Simulation summary

LAK gives Sn$_{4}$SeTe$_{3}$ (space group P2/c) a calculated E$_{gap}$ (HOMO-LUMO) of 0.000 eV.
GGA-PBEsol predicts that the point defect Sb$_{Ga}$ (q = 0) (site 5 of 8) in Ga$_{8}$PAs$_{4}$Sb$_{3}$ (space group Cm) (32-atom host supercell) has a calculated E$_{gap}$ (HOMO-LUMO) of 0.000 eV.
HSE predicts that Bi substituting for Te (site 1 of 2) in CdZn5S4Te2 (space group P3m1) (1 in 8) (remark: doubtful: a missing or small moment may come from starting with too little spin, or none) has a calculated E$_{gap}$ (HOMO-LUMO) of 0.000 eV, a total spin magnetic moment of the cell of 0.000 Bohr magnetons and a largest local magnetic moment (spin contribution) of 0.000 Bohr magnetons.
HSE06+D3(BJ) gives the point defect Sn$_{As}$ (site 1 of 3) in ScAs$_{3}$S$_{6}$ (space group P2$_{1}$/m) (1 of 12 replaced) a calculated E$_{gap}$ (HOMO-LUMO) of 0.000 eV.
DD-r²SCANH gives the point defect Er$_{Y}$ in Y$_{2}$C$_{3}$N$_{6}$ (space group C2/m) (dopant: Er, 25%) a calculated E$_{gap}$ (HOMO-LUMO) of 4.332 eV, a total spin magnetic moment of the cell of 3 Bohr magnetons and a largest local magnetic moment (spin contribution) of 2.987 Bohr magnetons.
HSE gives Al substituting for In (site 4 of 6) in In6GaAs2Sb5 (space group R3m) (4.17% Al) a calculated E$_{gap}$ (HOMO-LUMO) of 0.000 eV.
BLYP gives the point defect Ga$_{Zn}$ (site 4 of 4) in Cd$_{3}$Zn$_{4}$Te$_{7}$ (space group R3m) (dopant: Ga, 25%) a calculated E$_{gap}$ (HOMO-LUMO) of 0.000 eV.
DD-RSH-CAM gives a neutral Ag-on-Ca antisite in CaAgF3 (space group R3c) (30-atom cell) a calculated E$_{gap}$ (HOMO-LUMO) of 6.083 eV, a total spin magnetic moment of the cell of 1 Bohr magnetons and a largest local magnetic moment (spin contribution) of 0.770 Bohr magnetons.